DFT results

a-InGaZnO (In:Ga:Zn = 2:1:2), O atom (neighbours Ga at 1.89 Å (which has 5 O), Zn at 1.94 Å (4 O), Zn at 1.94 Å (4 O); 3.45 Å from the defect) at interstitial H (charge -1; as H on metal; nearest metals Zn at 1.6 Å, In at 2.1 Å, Zn at 2.5 Å, Ga at 2.5 Å and Zn at 3.2 Å) by LAK ΔSCF on r2SCAN geometries (remark: not checked against measurements; a learned potential made the glass; usually not the lowest form at this charge; includes a lasting rearrangement of the glass; without the cell's charged background, about 0.2 eV higher per unit of positive charge) → oxygen 1s core-level binding energy minus its mean value in the film without defects -0.20 eV
amorphous InGaZnO4, O atom (bonded to 1 In and 2 Zn; 2.97 Å from the defect) at an O vacancy holding two H (charge +2; as one H on metal and a hydroxyl; the missing O was bonded to 2 In and 1 Ga; nearest metals Ga at 1.8 Å, In at 2.1 Å, In at 3.0 Å, Ga at 3.7 Å and Ga at 3.7 Å) by HSE06 on r2SCAN geometries (remark: such values missed their lab check; a learned potential made the glass) → ¹⁷O quadrupole coupling C_Q (eQV_zz/h) 4.68 MHz
CF₃OCHF₂⁻(g, loosely bound complex) → CF₃OCF₂(g) + H⁻(g), parent molecule: difluoromethyl trifluoromethyl ether by ωB97M-V//ωB97X-D3(BJ) (remark: not checked against measurements) → dissociation energy (T = 0 K) 4.13 eV
isolated Mn⁰–Tc⁰ atom pair, lowest-energy state found, with respect to the isolated atoms by scalar-relativistic r2SCAN (remark: not checked against measurements) → interatomic potential at 0.25 Å 10927.7 eV, interatomic potential at 0.3 Å 7118.9 eV, interatomic potential at 0.35 Å 4754.8 eV, interatomic potential at 0.4 Å 3314.7 eV, interatomic potential at 0.45 Å 2373.2 eV, interatomic potential at 0.5 Å 1737.0 eV
zinc-blende ZnS(110), with one H2S for each top Zn, a third of them split into SH and H, reaction S-H* + HfCl4 → S-HfCl3* + HCl (first ligand exchange), lateral cell area of 1.22 nm² by rev-vdW-DF2//r2SCAN+rVV10 (remark: not checked against measurements) → binding energy before reaction (negative if bound) -0.89 eV, reaction energy from separated reactants to separated products -0.01 eV, reaction energy at the most stable site found, from separated reactants to separated products -0.27 eV, energy change from separated reactants to products still adsorbed on the surface -0.19 eV, desorption energy of the volatile product 0.18 eV
cubic boron arsenide, molybdenum at the boron position, -1 charge state, excluding phonon scattering by free carriers by HSE06 (partly with r2SCAN force constants) + T-matrix and Boltzmann transport (remark: the same calculation in r2SCAN missed its lab check on dopants that give free carriers; from a small supercell, whose images affect the defect strongly) → critical defect concentration for a 10% drop in κL at 300 K 3.5e+17 cm^-3, critical defect concentration for a 50% drop in κL at 300 K 3.9e+18 cm^-3
gas-phase reaction GeMe3(iPr) → GeMe3 + iPr by r2SCAN-D4//PBE0-D3(BJ) → BDE_298 276.3 kJ/mol
ditantalum nitride (space group P-31m, No. 162), cobalt in an interstitial position by RPBE on r2SCAN geometries (remark: not checked against measurements) → solution energy of Co relative to bulk Co 3.54 eV
the gas-phase ligand exchange SiH(CH3)3 + AlH3 → SiH2(CH3)2 + AlH2(CH3) by PW6B95-D3(BJ)//ωB97X-D3(BJ) (remark: not checked against measurements) → activation enthalpy ΔH‡ at 298 K for the singlet pathway from isolated reactants 68.6 kJ/mol
LaCu₂Sn₂ (space group P4/nmm, No. 129), r2SCAN-relaxed structure by LAK → average Fermi velocity 7.13 ×10⁵ m/s
monoclinic zirconia (space group P2₁/c, No. 14), chlorine at the oxygen position, charge -1, on the O site with 3 Zr at 2.05 to 2.16 Å, atom: O with 4 Zr at 2.06 to 2.28 Å, 4.4 Å from the defect by r2SCAN ΔSCF (remark: such values missed their lab check) → initial-state term of ΔEB(O 1s) (defective minus perfect crystal, same site) 0.27 eV
monoclinic hafnium oxide, palladium in an interstitial position, minimum-energy geometry along the jump path by r2SCAN meta-GGA (remark: not checked against measurements) → ΔV_rel (q = +2, EF = EV) 10.9 Å3, relaxation volume at charge +2, Fermi level at the bottom of the conduction band 12.6 Å3
SiCl₄ on Si-terminated tetragonal MoSi₂(112) by rev-vdW-DF2 (remark: this method missed its lab check on binding energies) → harmonic free energy of adsorption at 10 Pa and 200 °C 0.77 eV, harmonic free energy of adsorption at 10 Pa and 300 °C 1.00 eV, harmonic free energy of adsorption at 10 Pa and 400 °C 1.22 eV
clean GaAs(110) surface with an adsorbed Ag_4 cluster, lowest-lying isomer found, unreacted with the support by DFT (PBEsol) (remark: the same calculation in r2SCAN+rVV10 missed its lab check; the flat form isn't level) → energy released per atom when isolated adatoms aggregate into the cluster (positive if exothermic) 0.52 eV, energy required to detach a single atom from the cluster onto the bare surface as an isolated adatom 0.68 eV, per-atom energy with the bulk metal as zero 0.69 eV, energy released per atom on forming the adsorbed cluster from free gas-phase atoms (positive if exothermic) 2.40 eV, dissociation energy into adsorbed 2-atom and 2-atom clusters 0.25 eV
the gas-phase dissociative electron attachment e⁻ + InCl2(OPh) → InCl2⁻ + OPh by PBE0-D3(BJ)//ωB97X-D3(BJ) (remark: not checked against measurements) → 0 K thermochemical threshold energy -1.15 eV
HI on N/Ti-terminated TiN(100) by rev-vdW-DF2 → nearest surface Ti distance from adsorbate I 3.23 Å, I–H bond length in the adsorbate 1.65 Å